First-principles data

[r2SCAN meta-GGA] BaSrCa2 (space group Cmcm): cell volume per atom = 52.0 Å3/atom